Computed values

Task: estimate the LC-ωPBE-D3(BJ)/SMD//B3LYP-D4 result for the aqueous reaction HF + H16GeSi9 (SMILES [SiH2]1[SiH]2[SiH2][SiH]3[SiH2][SiH]1[SiH2][SiH]([SiH2]2)[GeH2]3) → H17FGeSi9 (SMILES F[SiH]1[SiH2][SiH]2[SiH2][SiH]([GeH3])[SiH2][SiH]([SiH2]1)[SiH2]2) (undissociated molecules at 1 mol/L in pure water, no explicit solvent) (remark: checked against only a few measurements; the continuum hydrates HF too weakly).
Answer: free energy of reaction ΔG_r (T = 25 °C) -29.5 kJ/mol

Task: estimate the PBE0-D3(BJ)/SMD//B3LYP-D4 result for the formation of HCl and SiF2(OH)(SiH3) from SiHF2(SiH3) and HOCl in aqueous solution (undissociated molecules at 1 mol/L in pure water, no explicit solvent) (remark: checked against only a few measurements).
Answer: free energy of reaction ΔG_r (T = 25 °C) -364.5 kJ/mol

Task: estimate the LC-ωPBE-D3(BJ)/SMD//B3LYP-D4 result for the formation of H2SO4 and Si(OH)3(SiH3) from S(O)2(OH)(OOH) and SiH(OH)2(SiH3) in aqueous solution (undissociated molecules at 1 mol/L in pure water, no explicit solvent) (remark: checked against only a few measurements).
Answer: free energy of reaction ΔG_r (T = 25 °C) -474.5 kJ/mol

Q: What does PBE0-D3(BJ)/SMD//B3LYP-D4 give for the aqueous process that converts HF + Al(OH)2(OAlCl2(H2O))(H2O) to AlFCl2(H2O) + Al(OH)3(H2O) (undissociated molecules at 1 mol/L in pure water, no explicit solvent) (remark: checked against only a few measurements; the continuum hydrates HF too weakly)?
A: The free energy of reaction ΔG_r (T = 25 °C) is -5.7 kJ/mol.